Simulation summary

Crystal  Symmetry  Theory  Result
Rb2Cd2TeO6  C2/m  r²SCAN  average electron effective mass 0.38 m₀
sodium hexabromoplatinate (Na2PtBr6)  R-3  r2SCAN+rVV10 shifted to the HSE06 gap  direct absorption edge (α = 1 μm⁻¹) 2.93 eV; computed absorption onset relative to the band gap 0.32 eV; direct absorption edge (α = 10 μm⁻¹) 3.10 eV; optical absorption coefficient for vertical transitions at a wavelength of 589 nm 0.00 per μm; ideal solar conversion efficiency of a 0.5 micron thick PV cell without phonon-assisted absorption 5.0 %